Simulation summary

* intermetallic TiTaAl4 (Amm2, No. 38): PET-OMat-S (machine-learned potential) mean atomic volume 16 Å3/atom
* TiGe2 (titanium germanide), film with its surfaces parallel to the (001) planes, thickness ≈ 11 Å, Nb substituted for the outermost Ti: PBE electronic density of states near the Fermi level (within about 0.2 eV) 0.833 states/eV per atom
* ThRu2B2 (Fddd), (001) surface, 7.5 Å film: r²SCAN surface energy σ 2.3 J m⁻²
* ordered CdS0.25Se0.5Te0.25 (Pm, No. 6), neutral Te antisite on the Se site (site 2 of 2), -1% biaxial strain in the (001) plane of the ordered structure, 32-atom supercell, referenced to the pure elements: PET-OMAD-S (machine-learned potential) formation enthalpy 0.5 eV
* GaAs (gallium arsenide), film with its surfaces parallel to the (110) planes, roughly 10 angstroms thick: rev-vdW-DF2 CBM depth below vacuum 4.3 eV
* ILiO4 (I41/a, No. 88): PBE+D3(BJ) a-axis lattice constant 4.875 Å, c 12.47 Å, density ρ 4.435 g/cm3, average nearest-neighbour interatomic distance 1.855 Å, mean spacing of neighbouring layers 3.117 Å
* α-OPb, two-dimensional crystal, layer count 2: PBE0@PBE ionisation energy 5.4 eV
* GeC7 (P-43m): AM05 enthalpy of mixing ΔH_mix with respect to pure Fd-3m carbon and Fd-3m germanium 733.8 meV/atom
* ordered Cd0.5Zn0.5S (P3m1, No. 156), Br incorporated on the S sublattice (next to 1 Cd and 3 Zn), 1/18 substitution: r²SCAN substitutional energy 1.6 eV
* Al4HfZrC5 (aluminum hafnium zirconium carbide) (R3m, No. 160): SevenNet-l3i5 (machine-learned potential) Voigt–Reuss–Hill shear modulus 124.4 GPa, modulus of elasticity (Hill average) 301.8 GPa, elastic constant C11 350.9 GPa, elastic constant C12 105.6 GPa, elastic constant C13 77.64 GPa, elastic constant C33 357.3 GPa
* beta-GaSe (P63/mmc, No. 194), two-dimensional crystal, layer count 3: LDA ionisation energy 5.5 eV; vs observed: GaSe (phase not stated): ionisation energy = 5.4 eV
* ordered Hg0.8Zn0.2Te (R3m, No. 160), (11-20) surface plane, 6.8 Å thick: HSE06 theoretical energy gap 1.5 eV
* ordered Ge0.375Si0.625 (Amm2, No. 38), neutral vacancy on the Si sublattice (next to 4 Ge), Ge-rich case, periodic cell with 32 atoms: PET-MAD-S 1.6 (machine-learned potential) formation enthalpy 3.0 eV
* Cs4Tl3InI8 (cesium thallium indium iodide) (P-3m1, No. 164): PET-OMAD-S (machine-learned potential) Voigt–Reuss–Hill shear modulus 4.22 GPa, modulus of elasticity (Hill average) 11.35 GPa, elastic constant C11 14.11 GPa, elastic constant C12 10.14 GPa, elastic constant C13 11.06 GPa, elastic constant C33 19.71 GPa
* CuAlTe2 (I-42d), Ga substituting for Al, 1 in 8: PBEsol a-axis lattice constant 6.003 Å, c 11.93 Å, average of the 4 shortest interatomic distances from the doping site 2.644 Å, change in average atomic volume -0.002 %
* Pt3Cd (Pm-3m): LDA electronic density of states near the Fermi level (within about 0.2 eV) 1.002 states/eV per atom
* TiVC2 (titanium vanadium carbide) (R-3m, No. 166), (10-10) surface plane, 3.5 Å thick: LDA theoretical energy gap 0.0 eV
* intermetallic MoAl5 (P6322, No. 182), (10-10) surface plane, 8.5 Å thick: r²SCAN surface energy σ 2.1 J m⁻²
* intermetallic Be2Li (Fd-3m, No. 227): PBE+D4 electronic density of states near the Fermi level (within about 0.4 eV) 0.247 states/eV per atom
* Mg (Fm-3m), Li substituting for Mg, 1 in 27: r²SCAN electronic density of states near the Fermi level (within about 0.4 eV) 0.438 states/eV per atom
* Cl2MgNa4Te2 (I4/mmm, No. 139): PBE K_0 25 GPa
* Sn2GeSiO8 (C2/m), neutral Ge-on-Sn antisite, 36-atom cell, from the pure elements: RPBE (remark: doubtful: it includes the strain energy of another functional's geometry) formation enthalpy -0.7 eV
* Mg2CdO3 (P-3m1): PET-OMat-S (machine-learned potential) mean atomic volume 11 Å3/atom
* S2SeZn3 (Cm, No. 8), neutral vacancy on the Zn sublattice (site 5 of 6), supercell of 36 atoms: LDA (remark: doubtful: the moment doesn't fit the electron count, so bands are partly filled on this k-mesh) total spin moment m_s of the cell 0.685 μB, largest local magnetic moment (spin contribution) 0.103 μB
* Pb6Te2SSe3 (Cm): WC theoretical energy gap 0.3 eV
* VCrF6 (vanadium chromium fluoride) (R-3, No. 148): CHGNet 0.3.0 (machine-learned potential) K_0 29 GPa
* ordered Ge0.5Si0.5O2 (Pmmm, No. 47), neutral Ge antisite on the Si site (site 1 of 2), supercell of 36 atoms: PBEsol mean radial shift ⟨Δr⟩ of the defect's first neighbours (negative if inward) 0.068 Å, maximum atomic displacement in the host lattice 0.081 Å
* As2C2Te (P-3m1, No. 164), two-dimensional crystal, layer count 2: PBE+D3(BJ) E_vac − E_F 4.6 eV
* BGaSiTi6 (P-6, No. 174): LDA (remark: doubtful: it includes the strain energy of another functional's geometry) ΔE_f -0.6 eV per atom
* Al3As2P (Cc, No. 9), (010) surface plane, 17.9 Å thick: SCAN CBM depth below vacuum 4.5 eV
* RhNiAs (rhodium nickel arsenide) (P4/nmm, No. 129), neutral vacancy on the As sublattice, supercell of 24 atoms: PBEsol (remark: doubtful) electronic density of states near the Fermi level (within about 0.4 eV) 0.662 states/eV per atom
* C3Hf4N (R-3m, No. 166): SCAN electronic density of states near the Fermi level (within about 0.4 eV) 0.137 states/eV per atom